DFT results

When a random distribution of nickel vacancies in Ni2Al3 (P-3m1, trigonal) (c = 6.0/100 per lattice site, or 15% relative to Ni sites only, static ions, directional average) is calculated with r²SCAN + Kubo-Greenwood on PBEsol geometries (remark: not checked against measurements), the residual resistivity is 36.4 μΩ cm and the residual resistivity per defect concentration is 6.1 μΩ cm per % of sites. When VSi2 in the amorphous state (quenched from the liquid, stationary atoms) is calculated with LDA + Kubo-Greenwood on PBEsol geometries (remark: the same calculation in r2SCAN missed its lab check on glasses; such Si-rich glasses come out far too low; not fully relaxed; a learned potential made the glass), the residual resistivity is 198 μΩ cm. We ran PBEsol + Kubo-Greenwood on a random distribution of nitrogen vacancies in TaN (Fm-3m, cubic) (c = 12.0/100 per lattice site, or 24% relative to N sites only, static ions, directional average) (remark: not checked against measurements; the perfect host distorts too; part may come from the host's own distortion) and found that its residual resistivity is 144 μΩ cm and its residual resistivity per defect concentration is 12 μΩ cm per % of sites. When random substitution of carbon by oxygen in WC (P-6m2, hexagonal) (c = 2.9/100 per lattice site, or 6% relative to C sites only, static ions, directional average) is calculated with r²SCAN + Kubo-Greenwood on PBEsol geometries (remark: not checked against measurements; over 15% unsure, as the sampled cells differ; the extrapolation to zero broadening is over 20% unsure; the cells have too few levels near the Fermi level for a sure extrapolation), the residual resistivity is 11.1 μΩ cm and the residual resistivity per defect concentration is 3.8 μΩ cm per % of sites. When random substitution of aluminum by rhodium in RhAl (Pm-3m, cubic) (c = 2.8/100 per lattice site, or 6% relative to Al sites only, static ions, directional average) is calculated with PBEsol + Kubo-Greenwood (remark: not checked against measurements), the residual resistivity is 119 μΩ cm and the residual resistivity per defect concentration is 42 μΩ cm per % of sites. We ran r²SCAN + Kubo-Greenwood on PBEsol geometries on random substitution of iridium by phosphorus in Ir (Fm-3m, cubic) (mean over directions with stationary atoms, 12.0 defects for every 100 sites of the host lattice) (remark: not checked against measurements; spin-orbit coupling, which is left out, would probably raise it; many defects may have changed form on relaxing; not fully relaxed) and found that its residual resistivity is 66.7 μΩ cm and its residual resistivity per defect concentration is 5.5 μΩ cm per % of sites. We ran LDA + Kubo-Greenwood on PBEsol geometries on random substitution of platinum by silicon in PtSi (Pnma, orthorhombic) (c = 3.0/100 per lattice site, or 6% relative to Pt sites only, static ions, directional average) (remark: not checked against measurements; the perfect host distorts too; part may come from the host's own distortion; many defects may have changed form on relaxing) and found that its residual resistivity is 99.4 μΩ cm and its residual resistivity per defect concentration is 33 μΩ cm per % of sites. We ran r²SCAN + Kubo-Greenwood on PBEsol geometries on a random distribution of nitrogen vacancies in TiN (Fm-3m, cubic) (c = 12.0/100 per lattice site, or 24% relative to N sites only, static ions, directional average) (remark: not checked against measurements) and found that its residual resistivity is 141 μΩ cm and its residual resistivity per defect concentration is 12 μΩ cm per % of sites.